Calculated properties

TiSn3O5 in P2/c by r2SCAN+rVV10 => mass density 5.92 g/cm³, decomposition energy (negative if stable) 39 meV per atom, cohesive energy 5.35 eV atom⁻¹
PrMn₂GeSi in I4mm, tetragonal, (103) slab by r²SCAN => E_surf 1.1 J/m^2
LaAg5In2 in Cm by r²SCAN => atomic volume 21 Å³/atom
Al₃BN₄ in Pmn2₁, orthorhombic by r²SCAN => mass density 3.35 g/cm³, cohesive energy 5.91 eV atom⁻¹